Computed values

trigonal Al6AsP3Sb2 (P3m1), Hg_Al defect (site 4 of 6), 1 in 18; DFT (PBEsol) (remark: doubtful); substitution energy: 0.9 eV
rhombohedral As2SbSn (R3m); r2SCAN+rVV10; ΔE_f: 0.1 eV/atom
tetragonal CuRhTi6 (I4/mmm), (100) surface plane, 10.6 Å film; hybrid DFT (HSE06) (remark: doubtful: it includes the strain energy of another functional's geometry); surface energy: 2.0 J m⁻²
tetragonal Cd3Mg5S8 (P-4), Cu_Cd defect (site 1 of 2), 1 in 6; hybrid DFT (HSE06) (remark: doubtful: it includes the strain energy of another functional's geometry); substitution energy: 2.1 eV